DFT results

Q: What does PBEsol give for NaGaSe2S in Cm (remark: doubtful: it relaxed to a cell whose proportions differ from the given one's by over 8%)?
A: The lowest optical phonon frequency at Γ (imaginary shown as negative) is -163.8 cm^-1.

Q: What does r2SCAN give for InAl3P2As2 in R3m (at 4 GPa)?
A: The lowest optical phonon frequency at Γ (imaginary shown as negative) is 50.69 cm^-1, the mean electronic dielectric constant ε$_{∞}$ is 8.141, the direction-averaged n(0) is 2.853 and the birefringence n$_{∥}$ − n$_{⊥}$ relative to the optic axis is 0.028.

Task: estimate the PBEsol result for SnPd$_{5}$ in C2/m (+1.5% biaxial strain in the (010) plane).
Answer: lowest optical phonon frequency at Γ (imaginary shown as negative) 105.5 cm^-1

Task: estimate the PBEsol result for Ru$_{5}$CoTa$_{2}$ in I4/mmm (at 3 GPa).
Answer: lowest optical phonon frequency at Γ (imaginary shown as negative) 68.58 cm^-1

Task: estimate the PET-OMat-S (machine-learned potential) result for Zn$_{2}$MnBa$_{2}$As$_{2}$O$_{2}$ in I4/mmm (+1% biaxial strain in the (001) plane, other dimensions held).
Answer: lowest optical phonon frequency at Γ (imaginary shown as negative) 47.93 cm^-1

Task: estimate the PBEsol result for K$_{4}$CsH$_{5}$ in C2/m (-1.5% biaxial strain in the (001) plane, other dimensions held).
Answer: lowest optical phonon frequency at Γ (imaginary shown as negative) 47.30 cm^-1, mean electronic dielectric constant ε$_{∞}$ 3.006 and direction-averaged n(0) 1.734

Q: What does HSE06 give for Ba3Al2MoO9 in P-3m1?
A: The lowest optical phonon frequency at Γ (imaginary shown as negative) is 43.85 cm^-1.

Task: estimate the vdW-DF3-opt2 result for Rb2SF4Br2 in I4/mmm.
Answer: lowest optical phonon frequency at Γ (imaginary shown as negative) -32.54 cm^-1

Task: estimate the HSE06 result for Sn$_{3}$NO$_{4}$F$_{3}$ in R3 (at 2.5 GPa).
Answer: lowest optical phonon frequency at Γ (imaginary shown as negative) 48.00 cm^-1

Task: estimate the r2SCAN result for HfGe in Pnma.
Answer: lowest optical phonon frequency at Γ (imaginary shown as negative) 73.40 cm^-1

Task: estimate the r2SCAN result for VK$_{2}$Br$_{3}$F in Immm (remark: not the ground state).
Answer: lowest optical phonon frequency at Γ (imaginary shown as negative) 49.29 cm^-1

Q: What does PBEsol give for ZnHfMg in P4/nmm?
A: The lowest optical phonon frequency at Γ (imaginary shown as negative) is 89.67 cm^-1, the phonon-limited in-plane resistivity ρ$_{ab}$ at 300 K is 32.63 micro-ohm cm, the phonon-limited electrical resistivity ρ$_{c}$ at 300 K is 63.24 micro-ohm cm, the electron-phonon interaction constant lambda is 0.660 and the electron mean free path λ (300 K) is 3.654 nm.